Within TPSS, Bi₂FeSc₃Ti₃ (space group P6̄2m) is found to have a calculated E_gap of 0.00 eV. Ir₂MnRu₃ (space group P2/m) was studied in AM05, where its calculated E_gap equals 0.00 eV.